{"compound": "Hf0.75Zr0.25O2 in space group Pca2₁ (No. 29)", "system": "unstressed, one Hf24Zr8O64 SQS, uniform polarization inversion, SA-type oxygen displacement across the cation planes, Pbcm structure on the path", "method": "DFT (PBEsol)", "remark": "not checked against measurements", "switching barrier [meV per formula unit]": 161.3, "spontaneous polarization (half the charge switched along c) [μC/cm²]": 67.3}
{"compound": "Pca2_1 HfO2:(Al,Ce) with 12.5% Al and 6.25% Ce on the cation sublattice and 3.12% charge-compensating V_O on the O sublattice", "system": "σ = 0, Hf26Al4Ce2O62 SQS (one configuration), lowest path found for P reversal of 32 f.u., no constraint on the path", "method": "DFT (PBEsol)", "remark": "not checked against measurements; the path passes a structure below both polar states", "switching barrier [meV per formula unit]": 13.2}
{"compound": "HfO2 in space group Pca2₁ (No. 29)", "system": "(011) film, -2% biaxial strain, homogeneous switching via the tetragonal phase", "method": "DFT (PBEsol)", "remark": "not checked against measurements", "switching barrier [meV per formula unit]": 70.6, "spontaneous polarization (half the charge switched along c) [μC/cm²]": 58.4}
{"compound": "wurtzite ZnO", "system": "(0001) film at +3% biaxial strain, lowest unconstrained path found for polarization reversal in 48 formula units", "method": "DFT-LDA", "remark": "not checked against measurements", "switching barrier [meV per formula unit]": 52.6}
{"compound": "wurtzite AlN with Mg on 4.17% of the cation sites and Si on 4.17% of the cation sites", "system": "stress-free, one quasi-random Al44Mg2Si2N48 cell, lowest unconstrained path found for polarization reversal in 48 formula units", "method": "DFT (PBEsol)", "remark": "not checked against measurements", "switching barrier [meV per formula unit]": 89.2}
{"compound": "(Mg, Ta)-codoped w-AlN with Mg on 25% and Ta on 12.5% of cation sites", "system": "biaxially strained (-1%) (0001) film, single Al30Mg12Ta6N48 SQS, coherent polarization reversal through the layered hexagonal phase", "method": "DFT-LDA", "remark": "not checked against measurements", "switching barrier [meV per formula unit]": 261.0, "energy of the reversed state relative to the start, with the dopants left in place [meV per formula unit]": -0.6, "spontaneous polarization (half the charge switched along c) [μC/cm²]": 128.2}
{"compound": "polar Pca2₁ phase of HfO2 with 12.5 cat.% Lu and 12.5 cat.% Ta", "system": "σ = 0, Hf24Lu4Ta4O64 SQS (one configuration), homogeneous P reversal through P4_2/nmc", "method": "r2SCAN meta-GGA", "remark": "not checked against measurements", "switching barrier [meV per formula unit]": 66.9, "energy of the reversed state relative to the start, with the dopants left in place [meV per formula unit]": -1.5, "spontaneous polarization (half the charge switched along c) [μC/cm²]": 51.9}
{"compound": "polar orthorhombic (Pca21) Hf0.5Zr0.5O2 with Nb on 6.25% of the cation sites and N on 3.12% of the anion sites", "system": "σ = 0, Hf15Zr15Nb2O62N2 SQS (one configuration), lowest path found for P reversal of 32 f.u., no constraint on the path", "method": "DFT (PBEsol)", "remark": "not checked against measurements", "switching barrier [meV per formula unit]": 49.6}
{"compound": "Pca2_1 HfO2:(Al,Ti) with 12.5% Al and 6.25% Ti on the cation sublattice and 3.12% charge-compensating V_O on the O sublattice", "system": "σ = 0, Hf26Al4Ti2O62 SQS (one configuration), lowest path found for P reversal of 32 f.u., no constraint on the path", "method": "r2SCAN+rVV10", "remark": "not checked against measurements; the polar phase is strongly distorted; the path passes a structure below both polar states", "switching barrier [meV per formula unit]": 7.2}
{"compound": "Ce-substituted Pca2₁ Hf0.5Zr0.5O2, 6.25% of cation sites", "system": "ε = +1% (biaxial), (001) film, Hf15Zr15Ce2O64 SQS supercell, uniform P reversal along the tetragonal-mediated path", "method": "HSE06 on r2SCAN+rVV10 geometries", "remark": "not checked against measurements; the tetragonal structure is no minimum here, so the path may pass by others", "switching barrier [meV per formula unit]": 52.8}
{"compound": "Pca2_1 ZrO2:(Gd,Ce) with 6.25% Gd and 3.12% Ce on the cation sublattice and 1.56% charge-compensating V_O on the O sublattice", "system": "mechanically free, single SQS configuration Zr29Gd2CeO63, uniform polarization flip, spacer layers turn polar and polar layers turn into spacers", "method": "r2SCAN meta-GGA", "remark": "not checked against measurements", "switching barrier [meV per formula unit]": 31.5, "energy of the reversed state relative to the start, with the dopants left in place [meV per formula unit]": 20.2, "spontaneous polarization (half the charge switched along c) [μC/cm²]": 42.5}
{"compound": "wurtzite AlN with Si on 18.8% of the cation sites and compensating vacancies on 6.25% of the cation sites", "system": "stress-free, one quasi-random Al36Si9N48 cell, uniform polarization reversal through the layered hexagonal structure", "method": "DFT (PBEsol)", "remark": "not checked against measurements", "switching barrier [meV per formula unit]": 192.9, "energy of the reversed state relative to the start, with the dopants left in place [meV per formula unit]": 12.0, "spontaneous polarization (half the charge switched along c) [μC/cm²]": 137.7}
{"compound": "Ti-substituted Pca2₁ HfO2, 18.8% of cation sites", "system": "mechanically free, single SQS configuration Hf26Ti6O64, uniform polarization flip, spacer layers turn polar and polar layers turn into spacers", "method": "DFT-LDA", "remark": "not checked against measurements", "switching barrier [meV per formula unit]": 79.8, "energy of the reversed state relative to the start, with the dopants left in place [meV per formula unit]": -1.8, "spontaneous polarization (half the charge switched along c) [μC/cm²]": 58.6}
{"compound": "polar orthorhombic (Pca21) ZrO2 with Fe on 6.25% of the cation sites and compensating vacancies on 1.56% of the O sites", "system": "mechanically free, single SQS configuration Zr30Fe2O63, uniform polarization flip, spacer layers turn polar and polar layers turn into spacers", "method": "DFT (PBEsol)", "remark": "not checked against measurements", "switching barrier [meV per formula unit]": 36.7, "energy of the reversed state relative to the start, with the dopants left in place [meV per formula unit]": 17.8, "spontaneous polarization (half the charge switched along c) [μC/cm²]": 48.6}
{"compound": "wurtzite AlN with Lu on 33.3% of the cation sites", "system": "(0001) film at -2% biaxial strain, one quasi-random Al32Lu16N48 cell, uniform polarization reversal through the layered hexagonal structure", "method": "DFT-LDA", "remark": "not checked against measurements", "switching barrier [meV per formula unit]": 431.8, "energy of the reversed state relative to the start, with the dopants left in place [meV per formula unit]": 2.5, "spontaneous polarization (half the charge switched along c) [μC/cm²]": 121.8}
{"compound": "polar orthorhombic (Pca21) HfO2 with La on 6.25% of the cation sites and compensating vacancies on 1.56% of the O sites", "system": "unstressed, one Hf30La2O63 SQS, uniform polarization inversion, SA-type oxygen displacement across the cation planes, Pbcm structure on the path", "method": "HSE06 on r2SCAN+rVV10 geometries", "remark": "not checked against measurements", "switching barrier [meV per formula unit]": 179.6}
{"compound": "wurtzite ZnO containing 75 at.% magnesium relative to total cations", "system": "zero stress, single Mg36Zn12O48 SQS, homogeneous polarization switching via the nonpolar h-BN-like phase", "method": "r2SCAN+rVV10", "remark": "not checked against measurements; the path passes a structure below both polar states", "switching barrier [meV per formula unit]": 11.7}
{"compound": "polar orthorhombic (Pca21) ZrO2 with Al on 6.25% of the cation sites and compensating vacancies on 1.56% of the O sites", "system": "0% biaxially strained (001) film, disorder represented by a single Zr30Al2O63 SQS, concerted polarization flip via Pbcm as the oxygens pass between cations from one side of their plane to the other", "method": "r2SCAN meta-GGA", "remark": "not checked against measurements", "switching barrier [meV per formula unit]": 146.6, "energy of the reversed state relative to the start, with the dopants left in place [meV per formula unit]": 15.3, "spontaneous polarization (half the charge switched along c) [μC/cm²]": 75.0}
{"compound": "Pca2_1 HfO2:(Gd,Ti) with 12.5% Gd and 6.25% Ti on the cation sublattice and 3.12% charge-compensating V_O on the O sublattice", "system": "σ = 0, Hf26Gd4Ti2O62 SQS (one configuration), lowest path found for P reversal of 32 f.u., no constraint on the path", "method": "HSE06 on r2SCAN+rVV10 geometries", "remark": "not checked against measurements; the polar phase is strongly distorted", "switching barrier [meV per formula unit]": 50.3}
{"compound": "wurtzite AlN with In on 25% of the cation sites", "system": "stress-free, one quasi-random Al36In12N48 cell, lowest unconstrained path found for polarization reversal in 48 formula units", "method": "HSE06 on r2SCAN+rVV10 geometries", "remark": "not checked against measurements", "switching barrier [meV per formula unit]": 93.7}
{"compound": "polar orthorhombic (Pca21) ZrO2 with Y on 6.25% of the cation sites and compensating vacancies on 1.56% of the O sites", "system": "(111) film at -2% biaxial strain, one quasi-random Zr30Y2O63 cell, uniform polarization reversal through the tetragonal structure", "method": "DFT-LDA", "remark": "not checked against measurements", "switching barrier [meV per formula unit]": 22.1, "energy of the reversed state relative to the start, with the dopants left in place [meV per formula unit]": 13.5, "spontaneous polarization (half the charge switched along c) [μC/cm²]": 51.6}
{"compound": "polar orthorhombic (Pca21) ZrO2 with Gd on 3.12% of the cation sites, Sc on 3.12% of the cation sites and compensating vacancies on 1.56% of the O sites", "system": "stress-free, one quasi-random Zr30GdScO63 cell, lowest unconstrained path found for polarization reversal in 32 formula units", "method": "r2SCAN meta-GGA", "remark": "not checked against measurements", "switching barrier [meV per formula unit]": 28.1}
{"compound": "Hf0.5Zr0.5O2 in the polar orthorhombic Pca2_1 structure doped with Ge at 6.25% of cation sites and containing uncompensated O vacancies at 3.12% of O sites", "system": "unstressed, one Hf15Zr15Ge2O62 SQS, uniform polarization inversion, SA-type oxygen displacement across the cation planes, Pbcm structure on the path", "method": "DFT-LDA", "remark": "not checked against measurements", "switching barrier [meV per formula unit]": 135.4, "energy of the reversed state relative to the start, with the dopants left in place [meV per formula unit]": 0.3, "spontaneous polarization (half the charge switched along c) [μC/cm²]": 70.1}
{"compound": "Sn-substituted Pca2₁ HfO2, 18.8% of cation sites", "system": "mechanically free, single SQS configuration Hf26Sn6O64, uniform polarization flip, spacer layers turn polar and polar layers turn into spacers", "method": "r2SCAN meta-GGA", "remark": "not checked against measurements", "switching barrier [meV per formula unit]": 8.4, "energy of the reversed state relative to the start, with the dopants left in place [meV per formula unit]": -5.0, "spontaneous polarization (half the charge switched along c) [μC/cm²]": 40.8}
{"compound": "polar orthorhombic (Pca21) Hf0.5Zr0.5O2 with Lu on 6.25% of the cation sites and Ta on 6.25% of the cation sites", "system": "stress-free, one quasi-random Hf14Zr14Lu2Ta2O64 cell, uniform polarization reversal with the polar and spacer layers swapping roles", "method": "DFT-LDA", "remark": "not checked against measurements; the band's highest image may be no saddle; another path to the same state is lower", "switching barrier [meV per formula unit]": 136.1}
{"compound": "Pca2_1 Hf0.5Zr0.5O2:(Al,Ge) with 12.5% Al and 6.25% Ge on the cation sublattice and 3.12% charge-compensating V_O on the O sublattice", "system": "σ = 0, Hf13Zr13Al4Ge2O62 SQS (one configuration), lowest path found for P reversal of 32 f.u., no constraint on the path", "method": "r2SCAN+rVV10", "remark": "not checked against measurements; the polar phase is strongly distorted; the path passes a structure below both polar states", "switching barrier [meV per formula unit]": 7.5}
{"compound": "polar orthorhombic (Pca21) Hf0.5Zr0.5O2 with Y on 6.25% of the cation sites and compensating vacancies on 1.56% of the O sites", "system": "σ = 0, Hf15Zr15Y2O63 SQS (one configuration), lowest path found for P reversal of 32 f.u., no constraint on the path", "method": "DFT-LDA", "remark": "not checked against measurements", "switching barrier [meV per formula unit]": 33.9}
{"compound": "polar orthorhombic (Pca21) Hf0.5Zr0.5O2 with Al on 6.25% of the cation sites, Sc on 6.25% of the cation sites and compensating vacancies on 3.12% of the O sites", "system": "stress-free, one quasi-random Hf14Zr14Al2Sc2O62 cell, uniform polarization reversal through the tetragonal structure", "method": "DFT (PBEsol)", "remark": "not checked against measurements; a more distorted form of the stress-free polar phase is lower; probably an upper bound", "switching barrier [meV per formula unit]": 48.8}
{"compound": "polar orthorhombic (Pca21) ZrO2 with Ge on 6.25% of the cation sites", "system": "(111) film at +1% biaxial strain, one quasi-random Zr30Ge2O64 cell, uniform polarization reversal with oxygen crossing the cation planes, through Pbcm", "method": "r2SCAN+rVV10", "remark": "not checked against measurements", "switching barrier [meV per formula unit]": 167.8, "energy of the reversed state relative to the start, with the dopants left in place [meV per formula unit]": 5.1, "spontaneous polarization (half the charge switched along c) [μC/cm²]": 79.1, "spontaneous polarization (normal to the film) [μC/cm²]": 45.7}
{"compound": "wurtzite AlN with Zn on 16.7% of the cation sites and Si on 16.7% of the cation sites", "system": "stress-free, one quasi-random Al32Zn8Si8N48 cell, lowest unconstrained path found for polarization reversal in 48 formula units", "method": "r2SCAN meta-GGA", "remark": "not checked against measurements", "switching barrier [meV per formula unit]": 89.5}
{"compound": "polar orthorhombic (Pca21) Hf0.5Zr0.5O2 with Y on 6.25% of the cation sites and compensating vacancies on 1.56% of the O sites", "system": "(111) thin film, in-plane biaxial strain 0%, one Hf15Zr15Y2O63 quasirandom supercell, homogeneous ferroelectric switching along the polar/spacer layer-exchange path", "method": "r2SCAN+rVV10", "remark": "not checked against measurements", "switching barrier [meV per formula unit]": 48.1, "energy of the reversed state relative to the start, with the dopants left in place [meV per formula unit]": 16.8, "spontaneous polarization (half the charge switched along c) [μC/cm²]": 48.6, "spontaneous polarization (normal to the film) [μC/cm²]": 28.3}
{"compound": "polar orthorhombic (Pca21) ZrO2 with Sc on 12.5% of the cation sites and F on 6.25% of the anion sites", "system": "unstressed, one Zr28Sc4O60F4 SQS, uniform polarization inversion, SA-type oxygen displacement across the cation planes, Pbcm structure on the path", "method": "DFT-LDA", "remark": "not checked against measurements", "switching barrier [meV per formula unit]": 117.2, "energy of the reversed state relative to the start, with the dopants left in place [meV per formula unit]": 0.0, "spontaneous polarization (half the charge switched along c) [μC/cm²]": 62.6}